{"compound": "low quartz (SiO2)", "system": "Si-site Zr complexed with an O interstitial (Zr_Si–O_i), charge state 0", "method": "DFT (r2SCAN)", "remark": "such values missed their lab check", "defect-induced change in the 1s binding energy of one oxygen atom 1.0 Å from the center of the defect (initial-state model, relative to the perfect crystal) [eV]": 1.26, "defect-induced change in the 1s binding energy of one oxygen atom 1.6 Å from the center of the defect (initial-state model, relative to the perfect crystal) [eV]": 2.26, "defect-induced change in the 1s binding energy of one oxygen atom 2.2 Å from the center of the defect (initial-state model, relative to the perfect crystal) [eV]": -0.50, "O 1s binding energy shift from the defect-free crystal in the initial-state approximation, for one atom 2.6 Å from the defect centre (lower value of 2 site types at this distance) [eV]": -0.45, "initial-state ΔEB(O 1s) w.r.t. perfect crystal (one atom at r = 2.6 Å from defect center, higher-valued of 2 site types at this r) [eV]": -0.37, "defect-induced change in the 2p binding energy of one silicon atom 2.7 Å from the center of the defect (initial-state model, relative to the perfect crystal) [eV]": 0.40}
{"compound": "non-crystalline Ga-Zn oxide of metal composition Ga:Zn = 2:1", "system": "O atom (neighbours Ga at 1.84 Å (which has 3 O), Ga at 1.88 Å (4 O), Zn at 1.97 Å (4 O); 2.86 Å from the defect) at an O vacancy holding one H (charge 0; as H on metal; the missing O was bonded to 3 Ga; nearest metals Ga at 1.7 Å, Ga at 1.9 Å, Ga at 2.2 Å, Zn at 3.1 Å and Ga at 3.1 Å)", "method": "HSE06 on r2SCAN geometries", "remark": "not checked against measurements; a learned potential made the glass; this form is never the stable one in HSE06", "A_iso(¹⁷O) [MHz]": -62.4, "oxygen-17 principal hyperfine parameter A of smallest magnitude [MHz]": -48.6, "¹⁷O hyperfine coupling Ayy (intermediate-magnitude principal value) [MHz]": -49.1, "principal ¹⁷O HFCC (largest in magnitude) [MHz]": -89.5}